First-principles data

Formula; Symmetry; Functional; Remark; Result
rhombohedral CsAg₂CeCl₆; R3̄; r2SCAN+U; -; "mean Bader basin volume (Cs) 38.6 Å³; mean Bader basin volume (Ag) 19.7 Å³; mean Bader basin volume (Ce) 19.9 Å³; mean Bader basin volume (Cl) 32.0 Å³"
tetragonal Zr₃Te; P4/mmm; r²SCAN; -; "interband ε2 (3 eV) 13; interband ε2 (5 eV) 13"
orthorhombic RbCuZrS₃; Cmcm; r²SCAN; -; "energy above hull 0.0 meV/atom; cohesive energy 4.69 eV/atom; density 4.09 g/cm³"
tetragonal Pd₇CuSb₂; I4/mmm; r²SCAN; -; resistivity times mean free path along worst axis 16.2 ×10⁻¹⁶ Ω m²
Ba3CrN4; Pnma; r2SCAN shifted to the HSE06 gap; -; "refractive index at long wavelengths 2.53; electronic permittivity 6.42; refractive index at 589 nm 2.74; birefringence at long wavelengths 0.034; birefringence at 589 nm 0.039; onset of direct absorption at 1 per μm 2.83 eV"
monoclinic HfTi₄Ir; C2/m; r²SCAN; -; volume 17.1 Å³ per atom
In2SeS2; I41md; r2SCAN+rVV10; -; "electron density of states mass 0.27 m_e; effective density of conduction states at 300 K 3.6e+18 per cm³; distance to the next conduction band 0.98 eV; hole mass 3.7 m_e; hole density of states mass 5.4 m_e; effective density of valence states at 300 K 3.1e+20 per cm³"
orthorhombic LaMg₅Ge₂; Immm; r²SCAN; metallic, and in good metals electrons carry most of the heat; "bulk over shear modulus 1.49; longitudinal sound speed 5.24 km/s; transverse sound speed 3.12 km/s; mean sound speed 3.45 km/s; Debye temperature 363 K; minimum lattice thermal conductivity 0.80 W/(m K)"
tetragonal YPd₂GeSi; I4mm; r²SCAN; -; "unscreened plasma energy of free electrons 5.48 eV; least unscreened plasma energy over polarisations 4.63 eV; lowest plasmon 14.80 eV; plasmonic quality −ε1/ε2 at 633 nm 0.46; sunlight absorbed by an opaque piece 40 %; daylight through a 10 nm film 45 %"
Pt2Ge3; Pnma; r²SCAN; -; "electrons per atom (filled shells, Pt 5d) 8.9; band centre from the Fermi level (filled shells, Pt 5d) -4.06 eV; electrons per atom (filled shells, Ge 4s) 1.5; band centre from the Fermi level (filled shells, Ge 4s) -8.63 eV; electrons per atom (filled shells, Ge 4p) 2.6; band centre from the Fermi level (filled shells, Ge 4p) -3.80 eV"
rhombohedral CdAt₂; R3̄m; r2SCAN+rVV10; -; "electron mass (in the ab plane) 0.28 m_e; electron mass (along c) 0.30 m_e"
NiIr2Cu; P4mm; r²SCAN; -; "shear modulus 127 GPa; Young's modulus 325 GPa; Poisson ratio 0.28; density 16.6 g/cm³; hydrostatic bulk modulus 239 GPa; universal anisotropy index 1.1"